Calculated properties

Calculations on GeSi2Se6 (C2/c, no. 15) (at 600 K) with r2SCAN+rVV10 yield a lattice thermal conductivity (kL) of 0.94 W/(m·K), an isotopically pure lattice thermal conductivity of 0.95 W/(m·K), a κph with boundary scattering for 100 nm grains of 0.79 W/(m·K), a lattice thermal diffusivity of 0.61 mm²/s, a volumetric specific heat at constant volume of 1.55 MJ/(m³ K) and a Cv-weighted anharmonic phonon linewidth as % of frequency of 3.6.

Calculations on Sr5NbN5 (Pbcm, no. 57) (at 300 K) with r2SCAN yield an a-axis lattice thermal conductivity of 2.3 W/(m·K), a lattice thermal conductivity along [010] of 2.5 W/(m·K) and a κL,c of 3.0 W/(m·K).

Calculations on NaSr2AlP3 (C2/m, no. 12) (at 300 K) with r2SCAN yield an a-axis lattice thermal conductivity of 1.1 W/(m·K), a lattice thermal conductivity along [010] of 1.3 W/(m·K) and a κL,c of 1.2 W/(m·K).

Calculations on Gd3YO6 (R-3, no. 148) (at 600 K) with r2SCAN yield an a-axis lattice thermal conductivity of 5.1 W/(m·K), a lattice thermal conductivity along [010] of 5.1 W/(m·K) and a κL,c of 4.6 W/(m·K).